First-principles data

1. AlCu₄Ga₃O₈ (C2/m, no. 12): WC (remark: doubtful: it includes the strain energy of another functional's geometry) ΔE_mix vs. P63/mmc CuAlO₂ and P63/mmc CuGaO₂ 5.967 meV/atom